First-principles data

At the HSE06 level, CsSr2Cl5 (#71) shows a computed bandgap of 6.20 eV.

At the r2SCAN level, SrPdGa (#187) shows an absolute value of eQV_zz/h at the palladium nucleus of 85.8 MHz, a highest NQR transition frequency for Pd of 25.7 MHz, an EFG Vzz (Ga) of 8.96 ×10²¹ V/m², a η of the EFG at Ga of 0.00, an absolute value of eQV_zz/h at the gallium nucleus of 37.1 MHz and a highest NQR transition frequency for Ga of 18.5 MHz.